DFT results

crystal & space group & method & result & experimental value \\
\hline
Pb2ZnSF4 & Pm, monoclinic & r2SCAN & density ρ 7.47 g cm⁻³; energy above the convex hull of competing phases 82 meV/atom; E_coh 3.78 eV/atom & - \\
Ta2CuAl3 & P63/mmc & r2SCAN & density ρ 9.43 g cm⁻³; energy above the convex hull of competing phases -81 meV/atom; E_coh 5.52 eV/atom; DOS at E_F 0.17 per eV per atom & - \\
W2SeS3 & P6_3/mmc, hexagonal & r²SCAN+rVV10 & density ρ 8.00 g cm⁻³; energy above the convex hull of competing phases 1 meV/atom; E_coh 5.61 eV/atom & - \\
ε-titanium monoxide & - & r2SCAN & density ρ 5.17 g cm⁻³; E_coh 6.57 eV/atom; DOS at E_F 0.091 per eV per atom & TiO (fcc, Fm-3m): density 4.95 g/cm³; TiO (phase not stated): cohesive energy 1238.8 kJ/mol (enthalpy of atomisation at 298.15 K) \\
Ca3Ga2 & P4_2/mnm, tetragonal & r2SCAN & density ρ 3.18 g cm⁻³; energy above the convex hull of competing phases 43 meV/atom; E_coh 2.81 eV/atom; DOS at E_F 0.56 per eV per atom & - \\
In3Te2 & R-3m, rhombohedral & r²SCAN+rVV10 & density ρ 6.48 g cm⁻³; energy above the convex hull of competing phases 38 meV/atom; E_coh 2.90 eV/atom; DOS at E_F 0.29 per eV per atom & - \\
MgZn8GeF20 & Cm, monoclinic & HSE06 & density ρ 4.59 g cm⁻³ & - \\
LiPaO3 & R-3m, rhombohedral & r²SCAN+rVV10 & density ρ 7.72 g cm⁻³; energy above the convex hull of competing phases 25 meV/atom; E_coh 6.83 eV/atom & - \\
CaMn3GaAl7Te16 & P1 & HSE06 & density ρ 4.51 g cm⁻³; energy above the convex hull of competing phases 47 meV/atom & - \\
BaLuCdPSe2 & Cmcm, orthorhombic & r²SCAN+rVV10 & density ρ 6.50 g cm⁻³; energy above the convex hull of competing phases 57 meV/atom; E_coh 4.45 eV/atom & - \\
Li4MgCdAs2Te & P3m1, trigonal & r²SCAN+rVV10 & density ρ 3.93 g cm⁻³; energy above the convex hull of competing phases 20 meV/atom; E_coh 2.89 eV/atom & - \\
LiIr2Ge & Fm-3m, cubic & r2SCAN & density ρ 15.10 g cm⁻³; energy above the convex hull of competing phases -46 meV/atom; E_coh 5.34 eV/atom; DOS at E_F 0.21 per eV per atom & - \\
Pt5SnP & P4/mmm, tetragonal & r2SCAN & density ρ 16.80 g cm⁻³; energy above the convex hull of competing phases 19 meV/atom; E_coh 5.42 eV/atom; DOS at E_F 0.33 per eV per atom & - \\
Co4Pt & I4/m, tetragonal & r2SCAN & density ρ 12.05 g cm⁻³; energy above the convex hull of competing phases 58 meV/atom; E_coh 4.95 eV/atom; DOS at E_F 0.92 per eV per atom & - \\
Zr6AlSn & P-6m2 & r2SCAN & density ρ 6.62 g cm⁻³; energy above the convex hull of competing phases 34 meV/atom; E_coh 5.46 eV/atom; DOS at E_F 0.59 per eV per atom & - \\
YBiO4 & I4_1/a, tetragonal & r2SCAN & density ρ 7.57 g cm⁻³; E_coh 5.14 eV/atom & - \\
Na2Mo3Se4 & P-1, triclinic & r2SCAN & density ρ 5.67 g cm⁻³; energy above the convex hull of competing phases 69 meV/atom; E_coh 4.03 eV/atom & - \\
MgSe (magnesium selenide) & P6_3/mmc, hexagonal & r²SCAN+rVV10 & density ρ 3.52 g cm⁻³; energy above the convex hull of competing phases 59 meV/atom; E_coh 3.67 eV/atom & MgSe (phase not stated): cohesive energy 662 kJ/mol (heats of formation); MgSe (rock salt, Fm-3m): density 4.21 g/cm³ \\
Sc25Te36 & C2/m, monoclinic & r²SCAN+rVV10 & density ρ 5.31 g cm⁻³; energy above the convex hull of competing phases 35 meV/atom; E_coh 4.62 eV/atom; DOS at E_F 0.17 per eV per atom & - \\
LaTa3O9 & P2_1/m, monoclinic & r2SCAN & density ρ 8.01 g cm⁻³; E_coh 7.42 eV/atom & - \\
CuSn2As3 & I-4m2, tetragonal & r²SCAN+rVV10 & density ρ 5.71 g cm⁻³; energy above the convex hull of competing phases 60 meV/atom; E_coh 3.41 eV/atom; DOS at E_F 0.11 per eV per atom & - \\
beta-chromium phosphate & Cmcm, orthorhombic & r2SCAN & density ρ 3.95 g cm⁻³; energy above the convex hull of competing phases -31 meV/atom; E_coh 5.46 eV/atom & - \\
InTeCl (indium telluride chloride) & P2_13, cubic & r²SCAN+rVV10 & density ρ 4.76 g cm⁻³; energy above the convex hull of competing phases 54 meV/atom; E_coh 2.98 eV/atom & - \\
NaCo7F16 & I422, tetragonal & r²SCAN+U & density ρ 4.80 g cm⁻³; DOS at E_F 0.551 per eV per atom & - \\
CuPuOS & P4/nmm & r²SCAN+rVV10 & density ρ 9.53 g cm⁻³; energy above the convex hull of competing phases 47 meV/atom; E_coh 5.49 eV/atom & - \\
RbInO2 & I-42d, tetragonal & r2SCAN & density ρ 5.01 g cm⁻³; E_coh 3.88 eV/atom & - \\
LaFe9Si4 & I4/mcm, tetragonal & r2SCAN & density ρ 6.61 g cm⁻³; energy above the convex hull of competing phases 33 meV/atom; E_coh 4.90 eV/atom; DOS at E_F 0.67 per eV per atom & - \\
Hf4In2AlN2 & P6_3/mmc, hexagonal & r²SCAN+rVV10 & density ρ 10.92 g cm⁻³; energy above the convex hull of competing phases 102 meV/atom; E_coh 6.05 eV/atom; DOS at E_F 0.35 per eV per atom & - \\
Bi7Ni4AsO24 & P2/c, monoclinic & r²SCAN+U & density ρ 8.16 g cm⁻³; energy above the convex hull of competing phases 46 meV/atom & - \\
K2AgSb & Cmcm & r2SCAN & density ρ 3.73 g cm⁻³; energy above the convex hull of competing phases -28 meV/atom; E_coh 2.29 eV/atom & - \\
Ce2CuGa3 & P6/mmm, hexagonal & r2SCAN & density ρ 6.90 g cm⁻³; energy above the convex hull of competing phases 27 meV/atom; E_coh 3.97 eV/atom; DOS at E_F 0.99 per eV per atom & - \\
Mg2OsBr6 & R-3, rhombohedral & r²SCAN+rVV10 & density ρ 5.25 g cm⁻³; E_coh 3.37 eV/atom & - \\